orthorhombic Ca₃AsN [#62] was studied in r2SCAN, where its mass density equals 3.26 g cm⁻³, its decomposition energy ΔEd (compound minus competing phases) equals -132 meV per atom and its cohesive energy Ec equals 4.08 eV per atom.